| Compound | System | Method | Remark | Result |
|---|---|---|---|---|
| hydroxylated monoclinic HfO2(001), with 7.6 bridging OH per nm², then modified (OH replaced by Br: 0.9 per nm²) | recoil ejection of Br from the surface, primary knock-on atom Br in the topmost position, 1 Br–Hf bond to the slab, directed along the normal toward vacuum, 1.06 nm² cell, 0 K | r2SCAN molecular dynamics | not checked against measurements; it probably comes clear as an ion, and the cost of making it neutral is counted | threshold recoil energy 5.68 eV; threshold recoil energy divided by the unrelaxed removal energy 1.09 |
| surface formed when 8.5 Cl atoms per nm² are added to clean Si(100) with p(2×2) dimer buckling | recoil ejection of SiCl2 from the surface, recoil group: whole SiCl$_2$, direction: outward normal, Si-Si bonds to surface: 2, depth of group's Si below highest atom: 3.57 Å, cell: 1.18 nm², temperature: 0 K | r2SCAN molecular dynamics | this method missed its lab check on differences between elements' cohesive energies; the threshold for a recoil of one of its atoms alone could be quite different | threshold recoil energy 6.06 eV; threshold recoil energy divided by the unrelaxed removal energy 1.62 |
| H-terminated 4H-SiC(0001) with one H bonded to every topmost Si | recoil ejection of SiH from the surface, kick 50° from the outward normal at a random open azimuth to the group SiH as a whole, which has 3 Si-C bonds to the surface and whose Si lies 1.49 Å below the highest atom, 0.98 nm² cell at 0 K | r2SCAN molecular dynamics | not checked against measurements; it probably has to squeeze past another atom | threshold recoil energy 14.5 eV; threshold recoil energy divided by the unrelaxed removal energy 1.41 |
| pristine GaN(10$\bar{1}$0) | recoil ejection of N from the surface, N sitting 0.91 Å below the top atom, 4-fold coordinated to substrate Ga, kicked straight out along the normal, lateral cell area 0.99 nm², 0 K | r2SCAN molecular dynamics | not checked against measurements | threshold recoil energy 8.92 eV; threshold recoil energy divided by the unrelaxed removal energy 1.09 |
| single-layer MoS$_2$ in which S has been replaced by O at a density of 8.6 per square nanometre | recoil ejection of Mo from the surface, outward kick perpendicular to the surface on the Mo atom (3 Mo-S plus 3 Mo-O surface bonds, 1.63 Å below the top atom), 1.40 nm² supercell at 0 K | r2SCAN molecular dynamics | not checked against measurements; it probably has to squeeze past another atom | critical recoil energy for the Mo to be ejected as MoO 15.5 eV |
| β-Si$_3$N$_4$(0001) with a density of 6.0 nm⁻² F and 6.0 nm⁻² NH | recoil ejection of NH from the surface, kick 25° from the outward normal at a random open azimuth to the group NH as a whole, which has 2 N-Si bonds to the surface and whose N lies 1.32 Å below the highest atom, 1.50 nm² cell at 0 K | r2SCAN molecular dynamics | not checked against measurements; the threshold for a recoil of one of its atoms alone could be quite different | threshold recoil energy 11.2 eV; threshold recoil energy divided by the unrelaxed removal energy 1.47 |